DFT results

r²SCAN molecular dynamics gives the recoil ejection of O from the surface of non-crystalline HfO2 carrying OH at 6.7 nm⁻² (kick along the outward normal to the O atom, which has 3 O-Hf bonds to the surface and lies 3.17 Å below the highest atom, 1.19 nm² cell at 0 K) (remark: not checked against measurements; a learned potential made the glass) an outward kinetic energy left to the O once it has escaped (estimated after a recoil of 12.65 eV) of 0.90 eV and an outward kinetic energy left to the O once it has escaped (estimated after a recoil of 14.03 eV) of 2.84 eV.